crystal & space group & system & functional & remark & result \\
\hline
FeNb$_5$ & P4/mmm, tetragonal & -0.8% (001) biaxial strain & MACE-MPA-0 (machine-learned potential) & without LO-TO splitting & highest phonon wavenumber at q = 0 (without LO–TO splitting) 241 cm⁻¹ \\
S$_4$Te$_2$Zr$_3$ & P3m1, trigonal & (0001) biaxial strain, ε$_∥$ = -3%, ε$_⊥$ = 0 & DFT-LDA & - & electronic DOS in a window of about ±0.2 eV centered on the Fermi energy 0.287 states/eV per atom \\
AuGaMg$_2$Sr & I4mm, tetragonal & - & DFT-LDA & - & electronic DOS in a window of about ±0.2 eV centered on the Fermi energy 0.640 states/eV per atom \\
ScGe (scandium monogermanide) & Cmcm, orthorhombic & - & HSEsol & - & V/N 18.5 A^3/atom \\
BaMnOS & P2$_1$/m, monoclinic & (010) biaxial strain, ε$_∥$ = +2%, ε$_⊥$ = 0 & r²SCAN & - & net magnetic moment μ 0.00 μ_B/atom \\
Y2C3N6 & C2/m & -4.5% biaxial strain in the (001) plane & GGA-PBEsol & - & V/N 11.6 A^3/atom \\
Ti3Ru3Ir2RhAl3 & Imm2 & - & r²SCAN & - & frequency of the highest optical mode at Γ in the computed cell 373.7 cm⁻¹; energy of mixing ΔE$_{mix}$ (reference states: TiRuRhAl and TiRuIrAl, both in space group F$\bar{4}$3m) 0.509 meV/atom \\
BaMg & Cmcm, orthorhombic & - & r²SCAN+SOC & doubtful: it relaxed to a cell whose proportions differ from the given one's by over 8% & electronic DOS in a window of about ±0.2 eV centered on the Fermi energy 1.054 states/eV per atom; avg. Fermi velocity v$_F$ 2.751 10⁵ m/s \\
CHf$_2$Sn MAX phase & - & - & r²SCAN & - & lowest optical-branch frequency at the BZ center (negative for an imaginary mode) 53.29 cm⁻¹ \\
NP$_5$Rb$_2$ & Fmmm, orthorhombic & - & r²SCAN & - & frequency of the highest optical mode at Γ in the computed cell 1303 cm⁻¹ \\
Fe4Al3Ge & Im-3m & - & HSE & doubtful & enthalpy of formation 0.17 eV per atom \\
Y2Tl2SSe3 & P3m1 & - & GGA-PBEsol & - & directionally averaged hole effective mass (harmonic mean) 0.267 m_0; arithmetic mean of the Voigt and Reuss shear moduli 24.85 GPa; Young's modulus E in the Hill approximation 63.16 GPa; C11 76.37 GPa; C12 28.14 GPa \\